Calculated properties

Al(C2H5)3 on the Al/Ir-terminated (110) surface of IrAl at an initial F coverage of 9.8 atoms nm⁻², surface cell area 1.02 nm²
functional: optB88-vdW//rev-vdW-DF2
remark: the same calculation in rev-vdW-DF2 missed its lab check on clean surfaces; the surface itself rearranges; an adsorbed state may be short-lived; it may split as it lands; the layer has a lower arrangement that the search missed; the search may have missed a lower arrangement of the layer; may include a further rebuilding of the surface
E_ad (negative = bound): -2.23 eV

a 6-atom Fe cluster on α-cristobalite SiO2(101) with 2.4 OSiMe3 and 2.4 OH per nm², lowest form found, unreacted with the surface
functional: rev-vdW-DF2
remark: the same calculation in r2SCAN+rVV10 missed its lab check; may include a change of the surface itself; an atom lies within the surface; rests on an intact structure that is metastable against reacting with the surface
excess energy per atom relative to the bulk metal: 2.26 eV
cluster binding energy per atom with respect to atoms in vacuum (> 0 if bound): 2.77 eV
energy to split into supported clusters of 4 and 2 atoms: 3.27 eV
energy to split into supported clusters of 3 and 3 atoms: 4.09 eV

Ru(0001), with a quarter layer of O in hcp hollows (2×2), band of the O-C stretch of CH3 bonded to O (one mode per cell) at the reacting site after the step MeOH → OMe* + H* (MeOH dissociates at a bond to H), 1.0 nm² cell
functional: r2SCAN+rVV10
remark: such values missed their lab check in r2SCAN+rVV10; the product may have lower forms
harmonic wavenumber: 1008 cm⁻¹
harmonic band position after H → D exchange: 995 cm⁻¹

Al3Ti (I4/mmm), Cl on Al's site near Al on Ti's site, D022 structure
functional: PBEsol + defect scattering theory
remark: not checked against measurements
orientationally averaged specific residual resistivity (dilute limit): 41.0 μΩ cm per at.%